Calculated properties

A sheet of MnCoTe2 (P-4m2) (1 layer) was studied in rVV10+SOC (remark: doubtful: the cells may be in different spin or electronic states, so their differences needn't come from the stated change), where its maximum local spin moment equals 2.727 Bohr magnetons. Na₄AuCoO₅ (Cmcm, no. 63) was studied in DFT (PBEsol), where its maximum local spin moment equals 2.648 Bohr magnetons. Ca₃Mn₂O₇ (Cmc2₁, no. 36) was studied in DFT (PBEsol) (remark: not the ground state), where its maximum local spin moment equals 2.456 Bohr magnetons. LaCrCl₅F (I4mm, no. 107) was studied in r2SCAN meta-GGA, where its maximum local spin moment equals 2.562 Bohr magnetons. The (101̄0) face of TiMn₂O₆ (P3̄1m, no. 162) (12.4 Å film) was studied in r²SCAN+rVV10 (remark: not the ground state), where its maximum local spin moment equals 2.571 Bohr magnetons. Within DFT (PBEsol), the (112̄0) face of BaCo₂F₆ (P3̄1m, no. 162) (8.0 Å film) is found to have a maximum local spin moment of 2.596 Bohr magnetons. Rb₂ReCl₆ (Fm3̄m, no. 225) was studied in r²SCAN+D3(BJ)-ATM (remark: not the ground state), where its maximum local spin moment equals 2.065 Bohr magnetons. Within PBEsol+SOC, huntite-type LaFe₃B₄O₁₂ (remark: not the ground state) is found to have a maximum local spin moment of 4.055 Bohr magnetons and a maximum on-site orbital magnetic moment (absolute value) of 0.018 Bohr magnetons. The (100) surface of Rb4IrO4 (I4/m) (8.2 Å film) was studied in HISS (remark: not the ground state), where its maximum local spin moment equals 1.504 Bohr magnetons. Ruddlesden-Popper Sr₃Mn₂O₇ was studied in BEEF-vdW (remark: not the ground state), where its maximum local spin moment equals 2.628 Bohr magnetons. HgCoC₄N₄Se₄ (I4̄, no. 82) was studied in PBEsol+SOC, where its maximum local spin moment equals 2.415 Bohr magnetons and its maximum on-site orbital magnetic moment (absolute value) equals 0.149 Bohr magnetons. Within r2SCAN meta-GGA, MnCr2Se4 (Fd-3m) is found to have a maximum local spin moment of 4.331 Bohr magnetons. The (010) surface of TbSeO3Cl (Pnma) (7.0 Å film) was studied in r2SCAN meta-GGA, where its maximum local spin moment equals 5.865 Bohr magnetons. Within r2SCAN meta-GGA, the (112̄0) face of Tl₂MnSnCl₆ (R3̄, no. 148) (3.7 Å film) (remark: not the ground state; doubtful: the result may have an error that comes from the set-up or the analysis) is found to have a maximum local spin moment of 4.418 Bohr magnetons. The neutral Fᵢ defect in Ba₄P₂S (I4₁/amd, no. 141) (28-atom cell) was studied in r2SCAN meta-GGA (remark: doubtful: differences from other cells or methods may come from unequal k-meshes, smearings or other settings), where its maximum local spin moment equals 0.170 Bohr magnetons. Within r2SCAN meta-GGA, calcium manganese pyrophosphate (P1̄, no. 2) is found to have a maximum local spin moment of 4.590 Bohr magnetons. The (110) face of MoMnAs (F4̄3m, no. 216) (11.9 Å film) was studied in r²SCAN+rVV10 (remark: doubtful), where its maximum local spin moment equals 3.141 Bohr magnetons. PbFCl-type cerium oxychloride (P4/nmm, no. 129) was studied in MS0, where its maximum local spin moment equals 0.917 Bohr magnetons. The neutral Al_Ru defect in RuRhCoAl (P3m1, no. 156) (36-atom cell) was studied in HSE06 hybrid DFT, where its maximum local spin moment equals 2.333 Bohr magnetons. Within EV93, Mg₂PbMnO₆ (R3, no. 146) is found to have a maximum local spin moment of 2.790 Bohr magnetons. The (010) surface of Ca2CoTeO6 (P21/c) (5.6 Å film) was studied in r2SCAN meta-GGA, where its maximum local spin moment equals 2.625 Bohr magnetons. The (110) face of LiTiSi₂O₆ clinopyroxene (C2/c, no. 15) (12.6 Å film) was studied in r²SCAN+D3(BJ), where its maximum local spin moment equals 0.723 Bohr magnetons. The neutral v_U defect in cesium diuranate (C2/m, no. 12) (33-atom cell) was studied in TASK, where its maximum local spin moment equals 0.404 Bohr magnetons. Ti-site vanadium in calcium hexafluorotitanate (R3̄, no. 148) (1 in 4) was studied in mBEEF, where its maximum local spin moment equals 1.030 Bohr magnetons.